Relaxed structures from a DFT study of these cases:
- N on O's site with added H near the interface of amorphous Al2O3 on amorphous In3GaZn2O8
- N on O's site near the interface of amorphous Al2O3 on amorphous In3GaZn2O8

They can include metastable forms and reference structures, such as a clean host or a free molecule. Learned potentials proposed many of the starting structures, and made any amorphous part.

A periodic cell (Al52Ga10HIn30NO157Zn20, charge +2), relaxed in r2SCAN:
271
Lattice="11 0 0 0 11 0 0 0 26.1985" pbc="T T T"
O 0.332 10.071 0.25
O 7.553 9.453 0.322
In 8.268 3.431 0.48
In 2.581 3.746 0.684
O 5.586 7.162 0.698
Zn 6.87 0.191 0.838
Zn 3.577 0.349 0.789
O 9.281 5.084 1.09
Ga 5.778 5.266 1.075
In 3.502 7.458 1.109
O 6.015 3.159 1.216
O 1.353 7.722 1.185
In 9.415 9.117 1.162
O 3.897 5.216 1.441
In 0.121 6.021 1.426
Zn 0.089 2.394 1.657
O 9.229 2.197 1.84
O 3.308 9.68 1.765
O 3.351 2.021 1.955
Zn 1.371 9.717 1.961
O 1.107 3.928 2.314
O 9.499 7.434 2.427
O 5.894 0.086 2.521
O 0.905 0.769 2.651
O 8.939 10.478 2.738
O 6.594 5.604 2.799
Zn 8.532 5.656 2.777
In 5.385 2.104 2.871
O 4.026 7.275 3.18
Zn 4.193 5.203 3.414
Ga 2.403 1.517 3.495
In 4.41 9.499 3.541
O 0.645 6.458 3.646
O 0.296 9.381 3.626
Ga 10.419 0.066 3.658
Zn 9.027 2.633 3.686
O 7.255 1.929 3.979
O 9.598 4.444 4.138
Ga 10.261 7.683 4.119
O 3.655 0.401 4.331
O 4.774 3.553 4.258
Zn 2.406 7.129 4.289
O 6.237 8.953 4.3
In 7.389 10.697 4.267
In 0.764 4.409 4.366
In 6.482 6.899 4.543
O 10.184 1.436 4.85
O 1.857 2.567 4.917
O 2.695 5.301 4.857
O 8.593 7.082 5.01
O 3.088 8.729 5.24
Zn 1.299 9.396 5.295
In 6.558 2.756 5.728
O 6.952 4.861 5.713
O 8.953 10.166 5.744
O 10.95 8.008 5.872
In 3.404 3.824 6.032
Zn 4.466 0.458 6.08
O 6.489 0.48 6.113
In 9.019 4.963 6.103
O 5.274 6.924 6.255
Zn 1.38 1.511 6.544
O 4.723 2.339 6.643
O 0.226 4.679 6.622
O 1.036 10.621 6.703
In 9.526 0.872 6.831
O 8.451 2.838 6.836
In 8.931 8.378 6.87
Zn 0.445 6.564 7.09
In 4.029 8.291 7.128
Zn 5.938 5.451 7.265
O 2.313 2.864 7.621
O 9.393 6.402 7.597
O 4.36 10.369 7.707
O 1.901 7.703 7.831
O 4.232 4.74 8.002
O 7.166 8.777 7.967
O 0.056 1.649 8.104
Ga 0.967 9.361 8.058
In 6.577 10.822 8.151
In 0.507 3.658 8.566
O 10.268 8.928 8.588
O 8.534 0.609 8.75
In 4.144 2.604 8.659
In 7.868 2.802 8.87
O 6.881 4.798 8.88
O 6.018 1.74 9.036
Zn 8.541 5.777 9.196
O 4.319 8.006 9.232
O 9.579 4.082 9.525
Zn 1.195 0.844 9.639
O 1.799 9.98 9.564
Zn 2.349 7.372 9.752
In 4.838 5.376 9.915
In 6.564 8.247 9.88
In 3.874 10.206 9.907
O 3.074 1.363 10.172
O 1.719 3.993 10.24
O 6.016 10.236 10.241
Ga 10.191 8.135 10.288
O 8.52 7.293 10.387
O 0.571 6.949 10.569
O 4.665 3.443 10.65
In 9.257 0.447 10.846
O 0.063 1.504 11.009
Zn 5.988 1.937 11.047
O 7.971 2.157 10.986
O 6.017 6.596 11.041
O 3.212 6.236 11.119
Ga 2.96 2.951 11.239
O 9.889 9.553 11.428
In 9.14 3.757 11.584
In 1.361 5.345 11.879
O 3.795 9.505 11.913
Zn 7.804 6.835 12.241
In 4.519 7.468 12.286
O 10.864 3.709 12.579
O 7.805 4.915 12.57
O 5.37 1.209 12.674
O 6.294 8.488 12.745
Zn 5.582 10.306 12.708
O 2.663 3.724 12.845
Ga 0.282 1.653 12.897
O 9.717 0.567 13.11
Ga 9.947 9.414 13.348
O 8.793 7.885 13.505
In 2.434 9.431 13.541
N 1.714 0.458 13.626
O 0.559 8.508 13.729
O 0.757 5.723 13.845
O 3.365 7.554 13.928
H 2.432 1.091 13.993
O 5.699 3.827 14.115
Ga 6.006 1.982 14.213
Al 7.519 4.293 14.231
Zn 3.834 4.208 14.292
O 7.802 2.458 14.427
Al 10.965 4.224 14.418
O 0.39 2.497 14.596
O 6.329 10.494 14.644
In 7.193 8.578 14.676
O 0.924 0.007 14.785
O 9.303 4.619 14.853
Al 0.627 7.139 14.863
O 9.321 9.917 15.068
In 9.18 1.028 15.216
O 7.183 5.739 15.339
O 2.997 9.445 15.633
O 3.977 5.751 15.754
Al 3.569 7.657 15.772
O 5.232 1.562 15.906
O 10.15 7.203 15.899
O 5.549 7.696 15.94
Al 8.884 5.942 15.965
O 3.008 3.442 16.071
O 1.87 6.917 16.078
O 0.687 4.363 16.227
Al 6.089 0.042 16.288
Al 1.02 2.553 16.292
Al 5.665 5.862 16.333
Al 1.755 10.492 16.34
Al 9.722 8.882 16.444
Al 2.317 5.171 16.476
O 8.027 8.37 16.738
O 7.746 0.399 16.817
O 10.236 2.093 16.81
O 1.929 1.167 16.905
Al 4.468 2.834 16.914
O 0.252 9.667 17.014
O 5.6 4.197 17.172
O 5.429 9.831 17.392
O 8.736 5.03 17.487
Al 6.437 8.237 17.52
Al 9.374 3.381 17.588
O 3.772 7.756 17.825
O 7.723 2.815 17.983
O 6.502 6.369 17.993
Al 7.056 4.484 18.158
O 2.531 10.266 18.207
O 2.398 5.272 18.282
Al 7.766 1.128 18.41
Al 4.023 9.401 18.353
O 4.109 2.057 18.451
Al 2.431 1.182 18.715
Al 0.793 9.605 18.734
O 1.289 2.666 18.809
Al 2.648 6.917 18.884
O 6.326 0.536 19.218
O 1.27 7.952 19.166
O 9.957 3.429 19.261
Al 1.22 4.383 19.293
O 6.717 8.521 19.285
O 10.116 9.073 19.336
O 9.233 0.839 19.385
O 0.011 5.654 19.505
O 0.741 0.244 19.567
Al 10.78 1.856 19.571
Al 7.145 6.798 19.718
O 7.397 4.772 19.91
Al 10.626 7.394 19.927
Al 4.975 1.565 19.985
Al 9.356 5.001 20.02
O 8.884 6.776 19.986
O 4.432 9.371 20.157
Al 6.283 9.982 20.341
Al 9.401 10.326 20.305
O 3.255 0.919 20.416
O 3.377 6.723 20.493
O 5.874 6.416 20.93
O 5.83 2.85 20.99
O 1.905 4.281 20.971
O 7.89 10.195 21.104
O 0.393 1.932 21.297
Al 4.745 7.783 21.272
O 5.465 0.388 21.436
Al 6.072 4.658 21.369
Al 0.895 0.208 21.493
Al 3.719 10.518 21.5
O 0.085 7.411 21.648
O 2.012 9.825 21.569
O 9.757 4.653 21.71
Al 2.937 5.535 21.72
O 10.349 10.425 21.769
O 6.065 8.817 21.994
Al 1.355 3.074 22.157
Al 6.427 1.689 22.314
O 4.339 4.602 22.291
Al 1.629 8.151 22.42
Al 0.05 5.755 22.598
O 3.553 8.196 22.588
O 8.104 2.248 22.706
Al 7.482 9.549 22.693
O 1.824 6.301 22.838
O 7.13 4.834 22.875
Al 8.732 4.005 23.003
O 2.749 2.403 23.057
O 3.91 10.866 23.341
O 0.603 4.038 23.368
O 0.969 0.435 23.457
O 8.914 8.875 23.502
Al 10.379 9.98 23.458
O 6.989 0.066 23.611
Al 4.117 3.4 23.577
O 5.553 2.37 23.735
Al 2.604 0.847 23.922
O 9.847 5.892 23.896
O 0.683 8.803 23.891
O 4.96 6.412 24.197
Al 4.105 7.891 24.226
Al 8.451 1.424 24.279
Al 6.514 5.736 24.293
Al 5.36 10.779 24.376
Al 9.215 7.377 24.49
O 9.777 0.288 24.599
O 9.275 3.335 24.627
O 5.363 9.074 24.844
O 7.52 7.088 24.897
Al 0 3.866 24.998
Al 0.468 0.61 25.385
O 3.998 3.373 25.358
O 2.784 8.07 25.366
O 2.292 0.64 25.601
Al 5.672 2.571 25.647
O 6.583 4.568 25.629
O 7.433 1.738 25.714
Al 0.986 8.411 25.656
O 5.156 0.736 25.868
O 0.37 2.327 25.892
O 10.229 7.78 25.872
Al 6.527 8.199 25.869
O 1.009 4.932 26.002

A periodic cell (Al52Ga10HIn30NO157Zn20, charge +1, net moment 1 μB), relaxed in r2SCAN:
271
Lattice="11 0 0 0 11 0 0 0 26.1985" pbc="T T T"
O 0.329 10.07 0.213
O 7.537 9.474 0.251
In 8.25 3.509 0.393
In 2.555 3.749 0.643
O 5.552 7.162 0.642
Zn 6.92 0.235 0.802
Zn 3.591 0.34 0.765
O 9.224 5.175 1.021
Ga 5.733 5.267 1.05
In 3.472 7.454 1.101
In 9.396 9.118 1.074
O 5.973 3.191 1.16
O 1.321 7.737 1.165
O 3.856 5.218 1.426
In 0.081 6.043 1.4
Zn 0.054 2.416 1.621
O 9.187 2.234 1.718
O 3.272 9.679 1.737
O 3.298 2.034 1.917
Zn 1.336 9.714 1.957
O 1.05 3.964 2.275
O 5.855 0.103 2.439
O 9.432 7.499 2.406
O 0.867 0.79 2.579
O 8.859 10.522 2.578
Zn 8.461 5.723 2.719
In 5.33 2.119 2.797
O 6.525 5.624 2.767
O 3.942 7.27 3.172
Zn 4.121 5.189 3.421
Ga 10.33 0.092 3.515
Ga 2.349 1.537 3.471
Zn 8.88 2.724 3.535
O 0.562 6.511 3.607
O 0.245 9.437 3.636
In 4.284 9.463 3.558
O 7.164 1.971 3.936
O 9.449 4.499 4.023
Ga 10.192 7.74 4.106
In 7.272 10.693 4.129
O 4.702 3.524 4.226
O 3.58 0.387 4.277
In 0.651 4.443 4.306
Zn 2.303 7.129 4.27
O 6.133 8.938 4.269
O 10.05 1.495 4.633
In 6.413 6.886 4.553
O 2.645 5.292 4.822
O 1.779 2.572 4.895
O 8.538 7.115 5.008
O 2.916 8.735 5.211
Zn 1.158 9.502 5.393
O 8.855 10.137 5.548
In 6.332 2.876 5.628
O 6.866 4.977 5.685
O 10.845 8.085 5.893
Zn 4.367 0.482 6.035
O 6.427 0.529 6.015
In 8.969 5.002 6.059
In 3.168 3.866 6.155
O 5.121 6.867 6.22
O 0.123 4.831 6.32
In 9.112 1.006 6.459
Zn 1.146 1.621 6.507
O 4.527 2.352 6.618
O 8.168 2.957 6.76
In 8.885 8.394 6.83
O 1.035 10.709 6.863
Zn 0.397 6.568 7.06
In 3.888 8.228 7.073
Zn 5.867 5.468 7.302
O 10.562 2.154 7.439
O 4.343 10.25 7.556
O 2.101 2.822 7.746
O 9.375 6.42 7.662
O 1.772 7.788 7.851
O 7.168 8.726 7.943
O 4.16 4.692 8.036
In 6.457 10.75 8.016
Ga 0.906 9.496 8.225
O 8.392 0.57 8.396
In 4.012 2.533 8.687
O 10.154 9.168 8.79
O 5.97 1.715 8.938
In 7.785 2.784 8.863
O 6.822 4.831 8.898
In 0.384 3.123 9.109
O 4.413 7.952 9.165
Zn 8.633 5.601 9.255
O 9.44 3.855 9.731
O 3.35 0.958 9.846
Zn 2.216 7.522 9.791
O 1.824 9.633 9.829
In 3.984 10.003 9.822
In 6.568 8.117 9.854
In 4.749 5.268 9.996
O 10.988 1.264 10.119
In 9.297 0.105 10.202
O 6.095 10.156 10.176
Ga 10.108 8.086 10.338
O 1.798 3.918 10.38
O 8.48 7.2 10.41
Zn 1.631 0.485 10.616
O 0.471 6.936 10.614
O 4.573 3.296 10.686
Zn 5.917 1.619 10.914
O 7.967 1.677 10.888
O 3.155 6.386 11.03
O 5.987 6.485 11.131
O 9.834 9.539 11.529
Ga 2.95 3.024 11.587
In 9.152 2.998 11.93
In 1.338 5.449 11.893
O 3.735 9.535 12.011
Zn 7.822 6.446 12.165
N 2.195 1.412 12.257
In 4.485 7.452 12.307
O 10.85 3.964 12.425
H 3.015 0.925 12.621
O 7.915 4.584 12.612
O 5.295 1.203 12.674
O 6.247 8.524 12.705
Zn 5.545 10.31 12.777
O 2.909 4.327 12.86
O 10.03 1.373 13.248
Ga 9.906 8.986 13.312
O 8.7 7.583 13.511
Ga 0.847 1.443 13.571
O 0.599 8.374 13.744
In 2.45 9.386 13.655
O 0.797 5.698 14.014
O 3.4 7.484 14.016
Ga 5.893 2.027 14.191
O 5.662 3.872 14.243
Al 10.93 4.21 14.161
Al 7.495 4.226 14.291
O 7.713 2.408 14.38
Zn 3.857 4.527 14.419
O 1.375 10.959 14.535
In 7.121 8.507 14.609
O 0.924 2.878 14.726
O 6.344 10.468 14.66
O 9.412 9.942 14.834
O 9.406 4.48 15.027
Al 0.699 7.1 14.985
In 9.141 1.082 15.195
O 7.255 5.714 15.358
O 3.056 9.371 15.716
O 5.242 1.577 15.916
O 10.167 7.266 15.893
Al 3.629 7.631 15.877
O 4.041 5.78 15.951
Al 8.95 5.961 15.958
O 5.605 7.693 15.956
O 1.901 6.881 16.217
Al 6.135 0.066 16.288
O 3.002 3.536 16.27
Al 9.744 8.982 16.337
Al 1.827 10.532 16.258
Al 5.76 5.872 16.424
Al 1.215 2.648 16.492
O 8.052 8.509 16.635
O 10.376 2.068 16.672
Al 2.352 5.194 16.71
O 7.817 0.415 16.776
O 2.051 1.152 16.866
Al 4.534 2.876 16.948
O 0.285 9.736 16.924
O 0.629 4.324 17.016
O 5.732 4.186 17.224
Al 9.766 3.583 17.396
O 5.476 9.862 17.396
O 8.873 5.165 17.535
Al 6.517 8.296 17.506
O 8.031 2.889 17.826
O 3.834 7.765 17.873
O 6.608 6.429 17.977
Al 7.254 4.457 18.128
O 2.579 10.274 18.208
Al 7.902 1.234 18.341
O 4.195 2.045 18.444
Al 4.071 9.42 18.358
O 2.525 5.314 18.459
Al 2.53 1.15 18.707
Al 0.821 9.64 18.668
O 1.413 2.591 18.797
Al 2.687 6.976 18.96
Al 1.088 4.386 19.104
O 6.454 0.627 19.167
O 10.186 3.509 19.187
O 1.308 8.022 19.163
O 6.801 8.575 19.258
O 10.128 9.115 19.258
O 9.314 0.898 19.361
O 0.018 5.775 19.449
Al 10.87 1.867 19.541
O 0.774 0.225 19.559
Al 7.191 6.843 19.703
O 7.481 4.767 19.877
Al 10.643 7.463 19.91
Al 5.057 1.58 19.963
Al 9.412 5.063 19.963
O 8.902 6.837 20.042
O 4.506 9.395 20.147
Al 6.355 10.031 20.299
Al 9.454 10.369 20.263
O 3.332 0.916 20.397
O 3.403 6.808 20.557
O 1.813 4.332 20.907
O 5.906 6.429 20.878
O 5.885 2.874 20.963
O 7.948 10.24 21.079
O 0.416 1.921 21.278
Al 6.108 4.674 21.324
Al 4.796 7.802 21.303
O 5.545 0.406 21.391
Al 0.929 0.208 21.465
Al 3.77 10.523 21.483
O 9.812 4.655 21.641
O 0.127 7.454 21.626
O 2.06 9.849 21.554
Al 2.915 5.522 21.652
O 10.389 10.414 21.738
O 6.134 8.824 21.98
Al 1.347 3.113 22.095
O 4.335 4.603 22.216
Al 6.473 1.721 22.296
Al 1.675 8.174 22.396
Al 0.083 5.776 22.534
O 3.594 8.281 22.595
O 8.139 2.296 22.689
Al 7.53 9.591 22.665
O 7.155 4.867 22.833
O 1.857 6.321 22.815
O 2.739 2.424 23.007
Al 8.787 4.09 22.976
O 0.616 4.061 23.34
O 3.956 10.927 23.3
O 0.984 0.433 23.439
Al 10.419 10.005 23.434
Al 4.112 3.42 23.519
O 8.947 8.905 23.482
O 7.011 0.095 23.586
O 5.559 2.406 23.691
O 9.799 5.897 23.785
Al 2.622 0.87 23.883
O 0.715 8.818 23.868
O 4.965 6.431 24.114
Al 6.517 5.76 24.244
Al 4.104 7.903 24.22
Al 8.486 1.473 24.253
Al 9.211 7.384 24.43
Al 5.383 10.799 24.354
O 9.798 0.319 24.574
O 9.309 3.364 24.604
O 5.345 9.096 24.829
O 7.516 7.112 24.856
Al 0.037 3.857 24.967
O 3.978 3.393 25.304
Al 0.498 0.612 25.36
O 2.779 8.045 25.356
O 2.318 0.623 25.561
Al 5.658 2.592 25.596
O 6.564 4.597 25.582
Al 0.988 8.412 25.627
O 7.43 1.782 25.662
O 5.16 0.764 25.834
O 10.234 7.764 25.814
Al 6.51 8.209 25.836
O 0.429 2.336 25.863
O 0.991 4.957 25.974

A periodic cell (Al52Ga10HIn30NO157Zn20, charge +3, net moment 1 μB), relaxed in r2SCAN:
271
Lattice="11 0 0 0 11 0 0 0 26.1985" pbc="T T T"
O 0.364 10.057 0.24
O 7.576 9.456 0.305
In 8.261 3.445 0.541
In 2.596 3.72 0.691
O 5.573 7.146 0.686
Zn 3.634 0.323 0.815
Zn 6.959 0.214 0.861
O 9.286 5.107 1.065
Ga 5.776 5.253 1.089
In 3.493 7.427 1.105
In 9.44 9.111 1.143
O 6.04 3.148 1.227
O 1.353 7.706 1.177
O 3.899 5.197 1.44
In 0.143 5.99 1.441
Zn 0.106 2.367 1.659
O 3.321 9.643 1.746
O 9.248 2.177 1.836
O 3.358 2.008 1.948
Zn 1.387 9.712 1.958
O 1.101 3.924 2.297
O 9.505 7.438 2.398
O 5.903 0.061 2.497
O 0.906 0.744 2.636
O 8.923 10.488 2.689
O 6.599 5.587 2.789
Zn 8.533 5.682 2.763
In 5.38 2.076 2.864
O 4.025 7.238 3.174
Zn 4.178 5.181 3.416
Ga 2.406 1.485 3.48
In 4.409 9.456 3.526
Ga 10.396 0.055 3.635
O 0.626 6.439 3.635
O 0.274 9.37 3.594
Zn 9.017 2.617 3.681
O 7.25 1.906 3.963
O 9.573 4.433 4.096
Ga 10.252 7.678 4.097
O 4.771 3.533 4.25
In 7.366 10.671 4.234
O 3.667 0.37 4.291
Zn 2.386 7.102 4.264
O 6.224 8.92 4.313
In 0.736 4.381 4.352
In 6.45 6.858 4.55
O 10.196 1.428 4.834
O 2.667 5.277 4.843
O 1.851 2.544 4.886
O 8.58 7.053 4.965
O 3.062 8.705 5.192
Zn 1.288 9.408 5.244
In 6.519 2.748 5.695
O 6.915 4.852 5.731
O 8.954 10.144 5.669
O 10.937 8.008 5.856
Zn 4.463 0.404 6.042
In 3.368 3.795 6.009
O 6.497 0.47 6.107
In 8.989 4.937 6.061
O 5.226 6.858 6.258
Zn 1.315 1.497 6.483
O 4.679 2.29 6.599
O 0.17 4.626 6.575
O 1.122 10.584 6.703
In 9.431 0.862 6.772
O 8.408 2.825 6.809
In 8.888 8.354 6.8
Zn 0.408 6.502 7.026
In 3.963 8.229 7.073
Zn 5.901 5.41 7.3
O 2.251 2.861 7.598
O 9.351 6.389 7.556
O 4.361 10.298 7.657
O 1.861 7.614 7.772
O 7.12 8.753 7.893
O 10.99 1.599 8.028
O 4.206 4.667 8.037
Ga 0.9 9.253 7.963
In 6.536 10.791 8.139
In 0.457 3.604 8.54
O 10.185 8.927 8.524
In 4.114 2.538 8.592
O 8.474 0.596 8.724
In 7.829 2.78 8.836
O 6.822 4.76 8.946
O 5.974 1.712 9.063
Zn 8.497 5.768 9.135
O 4.231 7.956 9.207
Zn 1.083 0.667 9.452
O 9.553 4.087 9.49
O 1.707 9.793 9.539
Zn 2.27 7.388 9.721
In 6.463 8.106 9.728
In 3.791 10.119 9.787
O 3.006 1.181 9.895
In 4.726 5.261 9.976
Ga 10.098 8.138 10.216
O 5.944 10.097 10.236
O 1.645 3.883 10.315
O 8.441 7.263 10.382
O 0.472 6.932 10.489
In 9.233 0.448 10.77
O 4.464 3.332 10.754
O 0.07 1.455 10.879
O 7.963 2.193 10.974
O 5.912 6.559 11.039
Zn 5.969 2.024 11.054
Ga 2.775 2.615 11.078
O 3.097 6.196 11.136
O 9.854 9.544 11.376
In 8.96 3.923 11.515
In 1.205 5.378 11.766
O 3.709 9.525 11.877
Zn 7.735 6.952 12.263
In 4.439 7.437 12.251
Zn 5.681 10.263 12.322
O 10.723 3.782 12.512
O 5.549 1.106 12.624
Ga 0.141 1.873 12.723
O 7.724 5.025 12.657
N 2.147 2.231 12.847
O 6.2 8.466 12.796
O 9.804 0.547 13.037
Ga 9.925 9.535 13.299
O 2.297 3.567 13.392
O 8.746 8.054 13.526
O 2.826 1.265 13.647
In 2.544 9.494 13.553
O 0.621 5.826 13.729
O 0.618 8.755 13.841
O 3.364 7.568 13.94
O 5.692 3.675 14.127
Ga 6.071 1.782 14.247
Al 7.476 4.267 14.273
O 7.823 2.453 14.447
Al 10.925 4.256 14.351
Zn 3.892 4.002 14.471
H 2.356 1.237 14.574
O 0.035 2.418 14.57
In 7.103 8.682 14.674
O 6.452 10.659 14.733
Al 0.639 7.205 14.807
O 9.286 4.642 14.877
O 9.536 10.076 15.102
In 9.242 1.137 15.225
O 7.158 5.7 15.401
O 2.992 9.443 15.599
O 3.99 5.72 15.809
Al 3.572 7.615 15.771
O 1.766 0.987 15.938
O 10.159 7.256 15.853
O 5.312 1.585 16.043
Al 8.882 5.986 15.952
O 1.864 6.893 16.025
O 5.538 7.701 15.982
O 0.74 4.331 16.065
Al 0.98 2.523 16.203
O 3.037 3.392 16.256
Al 6.212 0.102 16.414
Al 5.672 5.868 16.4
Al 9.755 8.935 16.401
Al 2.322 5.151 16.484
Al 1.87 10.395 16.499
O 8.046 8.447 16.685
O 7.876 0.446 16.909
O 10.329 2.101 16.947
Al 4.533 2.827 17.048
O 0.331 9.656 17.069
O 5.639 4.212 17.282
O 5.482 9.84 17.411
O 8.817 5.104 17.513
Al 6.493 8.264 17.531
Al 9.479 3.462 17.598
O 3.662 7.849 17.806
O 6.553 6.41 18.014
O 7.861 2.884 18.064
O 2.672 10.542 18.131
Al 7.137 4.532 18.191
O 2.295 5.305 18.273
Al 4.064 9.459 18.368
Al 7.858 1.192 18.481
O 4.151 2.037 18.58
O 1.411 2.566 18.656
Al 0.712 9.647 18.816
Al 2.592 6.947 18.889
Al 2.551 1.209 19.031
O 6.4 0.57 19.238
O 10.242 3.551 19.221
O 1.289 8.06 19.244
Al 1.116 4.363 19.272
O 6.745 8.552 19.294
O 10.088 9.15 19.404
O 9.31 0.915 19.476
Al 10.876 1.849 19.524
O 0.843 0.25 19.6
O 0.043 5.779 19.554
Al 7.168 6.839 19.754
O 7.482 4.81 19.93
Al 9.399 5.09 20.042
O 8.896 6.852 20.045
Al 10.618 7.474 20.009
Al 5.08 1.572 20.093
O 4.435 9.409 20.153
Al 6.313 9.996 20.363
Al 9.411 10.402 20.405
O 3.395 6.733 20.457
O 3.317 0.959 20.612
O 1.902 4.257 20.917
O 5.888 6.413 20.922
O 5.941 2.849 21.041
O 7.902 10.217 21.154
O 0.474 1.958 21.25
Al 4.753 7.773 21.263
Al 6.118 4.661 21.397
O 5.529 0.379 21.463
Al 0.934 0.25 21.628
O 2.03 9.847 21.605
Al 3.764 10.48 21.603
O 9.808 4.658 21.691
Al 2.948 5.515 21.655
O 0.063 7.479 21.72
O 10.377 10.473 21.844
O 6.071 8.811 21.966
Al 1.389 3.095 22.174
O 4.364 4.609 22.236
Al 6.513 1.667 22.406
Al 1.645 8.185 22.442
Al 0.066 5.771 22.6
O 3.58 8.235 22.581
Al 7.449 9.556 22.73
O 8.178 2.282 22.756
O 1.845 6.308 22.775
O 7.167 4.866 22.891
O 2.804 2.488 23.078
Al 8.8 4.1 23.054
O 0.612 4.059 23.372
O 3.954 10.902 23.388
O 1.064 0.567 23.465
O 8.879 8.846 23.513
Al 10.319 9.926 23.503
O 6.967 0.068 23.613
Al 4.175 3.469 23.592
O 5.599 2.422 23.755
O 9.776 5.858 23.844
O 0.71 8.861 23.904
Al 2.695 0.948 23.969
O 4.947 6.376 24.157
Al 4.119 7.872 24.226
Al 8.605 1.552 24.342
Al 6.511 5.732 24.314
Al 5.389 10.769 24.431
Al 9.186 7.341 24.501
O 9.837 0.293 24.603
O 9.338 3.338 24.665
O 5.379 9.05 24.841
O 7.505 7.077 24.925
Al 0.064 3.835 25.023
O 2.786 8.033 25.345
Al 0.545 0.589 25.377
O 4.023 3.374 25.369
O 2.354 0.625 25.623
O 6.585 4.557 25.636
O 7.488 1.749 25.721
Al 5.708 2.579 25.655
Al 1.001 8.405 25.661
O 10.245 7.774 25.826
O 5.2 0.75 25.891
O 0.438 2.305 25.896
Al 6.534 8.2 25.902
O 1.043 4.935 25.994
